DFT results

PBEsol run on Li2Sr2BrCl5 (space group P1) finished: ΔE_f = -2.21 eV atom⁻¹
PBEsol run on AgCaScF6 (space group P3) finished: bulk modulus B_0 = 103 GPa